Computed values

When Am2Nb2O7 [Cmc2_1, orthorhombic] is calculated with DFT (r2SCAN), the heat of formation is -3.1 eV atom⁻¹. We ran r2SCAN+rVV10 on Cu3Zn(OH)6Cl2 [P-3m1] and found that its heat of formation is -1.1 eV atom⁻¹. We ran DFT (r2SCAN) on Fe3RhIr [Cmcm, orthorhombic] and found that its heat of formation is -0.2 eV atom⁻¹. We ran DFT (r2SCAN) on Pd8In2P [Immm, orthorhombic] and found that its heat of formation is -0.5 eV atom⁻¹.